DFT results

With r²SCAN, we obtain for Al in an interstitial position in monoclinic zirconia (P2_1/c) a distance from the Al atom to its nearest neighbour, O (charge +3) of 1.79 Å, a distance from the Al atom to its nearest neighbour, O (charge +2) of 1.81 Å and a distance from the Al atom to its nearest neighbour, O (charge +1) of 1.77 Å.
Calculations on Al on Hf's site in HfZrO4 (Cmmm) with HSE (remark: this charge state isn't settled) yield a distance from the Al atom to its nearest neighbour, O (charge -1) of 1.99 Å and a displacement of the Al atom from the lattice site (charge -1) of 0.01 Å.